- orthorhombic Fe₃Ni₅ (Cmmm): PBEsol cell parameter a 7.004 Å, b 7.021 Å, length of lattice vector c 3.484 Å
- monoclinic Co₃PtCu₄ (P2/m): r2SCAN cell parameter a 5.275 Å, b 2.619 Å, length of lattice vector c 6.921 Å
- monoclinic BaSI (C2/m): HSE06 cell parameter a 8.083 Å, b 6.271 Å, length of lattice vector c 8.891 Å, ρ_calc 4.378 g/cc, average nearest-neighbor distance 2.906 Å, lattice parameter β (conventional cell) 94.07 deg
- tetragonal SrCd₂Ge₂ (I4/mmm), Ga substituting for Ge, 1 of 10 replaced: r2SCAN cell parameter a 4.555 Å, length of lattice vector c 11.48 Å, average distance from the impurity site to the 5 nearest atoms 2.687 Å, change in average atomic volume -0.436 %